{"compound": "orthorhombic TiMo", "space_group": "Cmmm", "method": "SevenNet-l3i5 (machine-learned potential)", "ΔEf [eV per atom]": -0.16}
{"compound": "rhombohedral Na6PBi", "space_group": "R-3m", "system": "under biaxial strain of +2.4% in the (0001) plane", "method": "GGA-PBEsol", "lattice parameter a [Å]": 5.281, "c-axis lattice parameter [Å]": 25.12, "mass per unit volume [g cm⁻³]": 3.103, "mean distance to the closest neighbouring atom [Å]": 3.050, "minimum distance from Na to its nearest neighbors [Å]": 2.852, "longest Na bond length in the first coordination shell [Å]": 3.834}